We ran r2SCAN+U fit to orders on Ca4FeO5 (Cm, no. 8) (transition: Curie) and found that its Weiss temperature θ from a fit to spin-configuration energies is 16 K.

We ran DFT-PBE on Mg2Si (P63/mmc) and found that its calculated band gap is 0.00 eV. When Mg2Si (antifluorite, Fm-3m) is measured, the band gap is 0.77 eV (0 K).